| formula | space group | case | method | remark | result |
|---|---|---|---|---|---|
| amorphous SiO2 with 4.1×10¹⁴ OH/cm² | - | reaction O-H* + HfCp(NMe2)3 → O-Hf(C5H5)(NMe2)2* + HNMe2 (HfCp(NMe2)3 = (cyclopentadienyl)tris(dimethylamido)hafnium) at a full inhibitor layer of (dimethylamino)trimethylsilane (bound by SiMe3(NMe2) + H* → SiC3H9* + C2H7N; 2.8 per nm²), less one molecule per cell,, in-plane cell area 1.45 nm², pressure of the gas 10 Pa | transition-state theory on optB88-vdW//r2SCAN+rVV10 | not checked against measurements; one patch of a glass that a learned potential made; the slab has a lower form; with estimated vibrations | Arrhenius activation energy of the reaction from the adsorbed state (250 °C) 0.16 eV; log10 of the rate constant of the reaction from the adsorbed state in s⁻¹ (250 °C) 9.9; log10 of the reverse rate constant in s⁻¹ (250 °C) 11.2; log10 of the reaction probability per collision (250 °C) -0.6 |
| gas-phase ligand exchange Ni(CH2CHCH2)Cp + Al(CH3)3 → Ni(CH3)Cp + Al(CH2CHCH2)(CH3)2 | - | - | ωB97M-V//ωB97X-D3(BJ) | not checked against measurements; spin-contaminated | transition-state enthalpy at 298 K (relative to the separated reactants, singlet path, step 1 of 2) 39.4 kJ/mol |
| Si(100)-(2×1), with one H on each dimer atom | - | etch step H2O2(g) → H2O (near the surface, with no covalent bond to it) + O (on its neighbour Si and a further Si), with the surface's Si-Si parted (the first reaction of H2O2 near the Ge-Si back bond of (*Si)2(*SiH)GeH; Ge in place of the reacting Si atom), 1.18 nm² cell | HSE06-D3(BJ)//r2SCAN+rVV10 | not checked against measurements | adsorption energy before reaction (negative if bound) -0.25 eV; reaction energy (from the separated reactants to the product) -4.79 eV |
| the reaction CHC(C)O* + O* → CC(C)O* + OH* on Mo(111) | - | - | harmonic transition-state theory on optB88-vdW//rev-vdW-DF2 | the same calculation in rev-vdW-DF2 missed its lab check on barriers | log10 of the forward rate constant in s⁻¹ (200 °C, per site at unit coverages) -5.2; log10 of the forward rate constant in s⁻¹ (300 °C, per site at unit coverages) -1.9; log10 of the forward rate constant in s⁻¹ (400 °C, per site at unit coverages) 0.3; log10 of the backward rate constant in s⁻¹ (300 °C, per site at unit coverages) 6.5 |
| atomic Si on the Si-terminated TaSi2(10-12) surface | - | 1.53 nm² surface supercell | rev-vdW-DF2 | lies above a mixture of thinner and denser layers in rev-vdW-DF2 | work function (2.0 per nm²) 4.92 eV; mean Bader charge per adsorbate (2.0 per nm²) -0.12 e |
| CH2C(CH2)CH2O* → CH2C(CH2)CHO* + H* on Ru(10-11) | - | - | r2SCAN+rVV10//rev-vdW-DF2 | not checked against measurements | reaction energy (each species adsorbed separately) -0.63 eV |
| Ni substituting for Si at the coincidence interface of Pnma NiSi(010) with Ta-terminated WC-type TaN(0001) | - | one antisite in an interface area of 1.42 nm², surface-cell ratio 5:19, relative rotation 7.4°, mismatch accommodated in TaN (3.5%, -3%) | r2SCAN | this method missed its lab check; an idealized interface, with no sites tried inside the TaN; the host has moments that may be an artifact; the conductor would break within itself first | Rice-Wang change in the work of separation per antisite atom (negative if embrittling) (antisite atom on the TaN fracture surface) 0.78 eV; change in the work of separation per area (antisite atom on the TaN fracture surface) 0.09 J/m² |
| amorphous-phase InGaZnO4 | - | Zn atom (bonded to 4 O; to 5 O without the defect; 2.31 Å from the defect) at an O vacancy (charge 0; the missing O was bonded to 1 In, 1 Ga and 2 Zn; nearest metals Ga at 1.7 Å, Zn at 1.8 Å, Zn at 2.3 Å, In at 2.4 Å and Zn at 3.2 Å) | HSE06 on r2SCAN geometries | such values missed their lab check; a learned potential made the glass | quadrupole coupling C_Q of ⁶⁷Zn -35.5 MHz |
| clean (111) surface of iridium | - | C atom (in C14H17Ru; bonded to 3 H and C; 4.9 Å above the adsorbate-free surface's top heavy atom) of reacted Ru(EtCp)2 (split into C14H17Ru (on Ir) and H (on Ir)), at a coverage of 0.98/nm² | PBEsol ΔSCF on r2SCAN+rVV10 geometries | its lab check passed, but had no case like this; other products may be lower; the hole is probably overscreened in this small cell; a charge-transfer final state, so the main line may lie higher | core-level C 1s binding energy (from the Fermi level, calibrated to one measured line) 285.33 eV |
| bare Pt(111) slab | - | one impact of a neutral 14.3 eV Xe atom, approach at 45° from perpendicular, extrapolated incoming path passing two first-layer Pt atoms at 0.88 and 1.29 Å, target temperature 0 K, depth increasing inward from the highest host atom | r2SCAN molecular dynamics | one trajectory, not a mean | depth of the projectile (at 88.2 fs) -1.68 Å; depth of the projectile (at 96.3 fs) -1.69 Å; depth of the projectile (at 142.2 fs) -2.39 Å; depth of the projectile (at 185.2 fs) -3.18 Å; depth of the projectile (at 206.6 fs) -3.58 Å; depth of the projectile (at 249.8 fs) -4.38 Å |
| hydrogen-occupied oxygen vacancy (one H) in a-In-Ga-Zn-O, metal atomic ratio In:Ga:Zn = 4:1:1 | - | mean over 3 sites with 2 In + 1 Ga + 1 Zn around the site | HSE06 | a learned potential made the glass; not checked against measurements; leaves out levels buried in the valence band; some of its traps are shallow in r2SCAN, and may ionise in a larger cell | filled Kohn-Sham defect level relative to the conduction band minimum (charge -1) -0.79 eV |
| β-Si3N4(0001) with 6.0 NH2 and 6.0 NH per nm² | - | band of the N-H stretch of weakly hydrogen-bonded NH2 bonded to Si (one mode per cell) at the reacting site after the step N-HfCl3* + NH3 → N-HfCl2(NH2)* + HCl (earlier: HfCl4 binds at N-H and loses Cl as HCl), 1.5 nm² cell | PBEsol | not checked against measurements; the product may have lower forms; rough, from few k-points | infrared intensity (per cell, summed over both in-plane directions) 980 km/mol |
| amorphous In-Ga-Zn oxide (In:Ga:Zn = 3:1:1) | - | H atom (of a hydroxyl; nearest O at 0.968 and 2.37 Å; its O has In at 2.14 Å (which has 6 O), In at 2.17 Å (6 O)) at interstitial H (charge -1; as a hydroxyl; nearest metals In at 2.7 Å, In at 2.8 Å, In at 2.9 Å, Ga at 2.9 Å and Zn at 3.1 Å) | HSE06 on r2SCAN geometries | such values missed their lab check, which had only other elements; a learned potential made the glass; it may ionize in a larger cell; metals trap two of the electrons, and in HSE06 such forms are almost never as stable as charge +1; includes a lasting rearrangement of the glass | quadrupole coupling C_Q of ²H 0.295 MHz; field-gradient asymmetry η 0.04 |
| amorphous HfO2 | - | one Ar atom, at one cell's bottleneck, in a ring of 4 Hf and 4 O atoms, centred 2.03 Å from the nearest atom of the undisturbed glass, closest contact Ar to O 2.41 Å, at the transition state | r2SCAN+rVV10 | a learned potential made the glass; bonds of the glass change; a lower path may be missing | Bader charge of Ar -0.02 e; largest displacement of an atom of the glass 1.04 Å; strain energy of the glass 1.23 eV |
| a shorted capacitor of polar (Pca21) HfO2 (001) between O-ended RuO2(100) electrodes | - | 8 cation planes thick, rutile RuO2 strained to fit the film, abrupt single-domain model, polarization counted from cubic fluorite | TASK on r2SCAN+rVV10 geometries | the same calculation in r2SCAN+rVV10 missed its lab check; an electrode reconstructed; sensitive to spin; includes any change in the interface's bonding | change in the electron barrier on polarization switching (pointing away from the electrode minus toward it) 1.87 eV |
| monoclinic ZrO2 | P21/c | Li on Zr's site, net spin 1 μB at charge 0 and 0 μB at charge -1 | r2SCAN | such barriers missed their lab check, and real ones can be far lower | classical capture barrier from the configuration-coordinate curves (electron capture at charge 0) 0.85 eV |
| second transition state in the aqueous oxidation of the Si-H bond of Si(OSiH3)2(SiH3)-H (a cluster model of silicon's native oxide) by HO2⁻ | - | 3 further explicit waters, etchant at 1 mol/L, multistep oxidation; at this point: H-O forms, Si-H breaks, O-O breaks and H transfer | ωB97M-V/SMD//B3LYP-D4 | - | Si-H Wiberg bond order (bond to the leaving group) 0.49; intrinsic atomic orbital charge on the central Si 1.32 e; intrinsic atomic orbital charge on the leaving H -0.20 e |
| free pair of neutral potassium and tungsten atoms | - | most stable electronic state found, plus sign indicates excess positive charge on the W side | scalar-relativistic r2SCAN | - | dipole moment (0.7 Å apart) -0.57 D; dipole moment (0.8 Å apart) 1.03 D; dipole moment (0.9 Å apart) -0.77 D; dipole moment (1 Å apart) -0.48 D; dipole moment (1.1 Å apart) 0.10 D; dipole moment (1.2 Å apart) 0.31 D |
| the aqueous cleavage of the Ge-Si bond of Ge(GeH3)2(OH)-SiH3 (a cluster model of SiGe) by water | - | 3 further explicit waters, in pure water, direct path with no adduct | ωB97M-V/SMD//B3LYP-D4 | this method missed its lab check; the change with temperature is unreliable; ωB97M-V's barriers for Ge and SiGe are far above those from measured etch rates | Gibbs energy barrier at 80 °C (largest rise from the reactants or any minimum reached first) 176.2 kJ/mol; log10 of the Eyring rate per bond in s⁻¹ (80 °C, in pure water) -13.2; Gibbs energy barrier at 160 °C (largest rise from the reactants or any minimum reached first) 189.4 kJ/mol; log10 of the Eyring rate per bond in s⁻¹ (160 °C, in pure water) -9.9 |
| a-In–Ga–Zn–O with cation ratio In:Ga:Zn = 4:2:3 | - | O atom (of a hydroxyl; neighbours In at 2.22 Å (which has 6 O), In at 2.29 Å (6 O), In at 2.36 Å (7 O); H at 0.971 Å; 0.97 Å from the defect) at interstitial H (charge +1; as a hydroxyl; nearest metals In at 2.7 Å, Ga at 2.7 Å, In at 2.8 Å, In at 2.8 Å and Ga at 3.2 Å) | r2SCAN | not checked against measurements; a learned potential made the glass; without the cell's charged background, about 0.2 eV higher per unit of positive charge; with the core hole its sign may differ | initial-state O 1s binding-energy shift (relative to its element's mean in the defect-free film) 1.19 eV; initial-state O 1s binding-energy shift (relative to the same atom without the defect) 1.56 eV |
| amorphous sp²-BN | - | reaction B-N + H2 → B-H + H-N of one molecule with one B-N bond, at the bond site of the lowest-energy saddle point identified | PBE0-D3(BJ) on r2SCAN+rVV10 geometries | barely checked against measurements; the glass is a bond-switching model; probably about 0.2 eV too low, to judge by coupled cluster on molecules; the H passes by way of another atom | activation barrier (from the molecule's lowest state beside the bond) 0.31 eV |
| AlN(0001) surface terminated by NH2 on three quarters of the top Al and by NH3 on the remaining quarter | - | 3-hexyne adsorbed, 1.00 nm² surface unit cell | optB88-vdW//r2SCAN+rVV10 | not checked against measurements; the polar slab has an unscreened field | molecular adsorption energy (negative if bound) -0.66 eV |
| CCOH* → CCO* + H* on Cu(111) | - | - | harmonic transition-state theory on optB88-vdW//rev-vdW-DF2 | the same calculation in rev-vdW-DF2 missed its lab check on barriers | log10 of the forward rate constant in s⁻¹ (200 °C) 8.5; log10 of the forward rate constant in s⁻¹ (300 °C) 9.3; log10 of the forward rate constant in s⁻¹ (400 °C) 9.9; log10 of the backward rate constant in s⁻¹ (300 °C, per site at unit coverages) -0.8 |
| CH2CH(C)O* → CHCH(C)O* + H* on Rh(211) | - | - | harmonic transition-state theory on optB88-vdW//rev-vdW-DF2 | the same calculation in rev-vdW-DF2 missed its lab check on barriers | log10 of the forward rate constant in s⁻¹ (200 °C) 3.8; log10 of the forward rate constant in s⁻¹ (300 °C) 5.5; log10 of the forward rate constant in s⁻¹ (400 °C) 6.6; log10 of the backward rate constant in s⁻¹ (300 °C, per site at unit coverages) 6.5 |
| 4H-silicon carbide | - | interstitial Au (Au_i), most favourable atomic arrangement for each defect charge | HSE06 | not checked against measurements | transition level above the valence band top at a hydrostatic volume change of -1.5% (+1/-1) 2.290 eV; transition level above the valence band top at a hydrostatic volume change of +1.5% (+1/-1) 2.217 eV; transition level above the valence band top at -2% biaxial strain in the (001) plane (+1/-1) 2.162 eV; transition level above the valence band top at +2% biaxial strain in the (001) plane (+1/-1) 2.146 eV; transition level above the valence band top at -1% strain under uniaxial stress along [100] in the most favourable orientation (+1/-1) 2.184 eV; transition level above the valence band top at +1% strain under uniaxial stress along [100] in the most favourable orientation (+1/-1) 2.214 eV |
| O vacancy in a TaN(001)/monoclinic HfO2(001)/TaN(001) stack | - | within the monoclinic HfO2 layer, d = 7.6 Å from the electrode's outermost plane, interface 1, 3 Hf neighbours, 7.5×10¹³ cm^-2 | LAK | one site in one model; unstable Bader basins | number of Bader electrons that the electrode gains from the defect 0.00 |
| the reaction cyclo[CH2CH2CH2CHCHCH]* → chd* + H* on Si-terminated C49-TiSi2(021) (axes a < c < b) | - | chd: 1,3-cyclohexadiene | rev-vdW-DF2 | this method missed its lab check; the surface itself rearranges | activation barrier from the adsorbed reactant 1.16 eV |